Simulation summary

The (22-1) face of monoclinic ZrCu (space group #8) was studied in r²SCAN, where its γ_surf equals 1.70 J m-2.